- Hf2SnS4Se2 (#156), phosphorus on the sulfur site (P_S) (site 4 of 4), substitution level 1/16: MGGAC (remark: doubtful: the moment doesn't fit the electron count, so bands are partly filled on this k-mesh) total spin moment per cell 0.750 μ_B, max. atomic spin moment ms 0.183 μ_B
- Mg2Zn2SiGeO8 (#8): DFT (PBEsol) cell volume per atom 11.4 Å³/atom
- Ba2BiNbO6 (#15), germanium on the bismuth site (Ge_Bi), substitution level 1/4: r2SCAN meta-GGA average distance from the dopant site to its 6 nearest neighbors 2.126 angstrom, atomic volume change ΔΩ/Ω0 0.218 %
- Ni2CuAl2 (#160), neutral missing aluminum atom (v_Al) (next to 6 Al, 3 Cu and 3 Ni), pure-element reservoirs, 35-atom supercell: r2SCAN meta-GGA defect formation enthalpy ΔHf 1.42 eV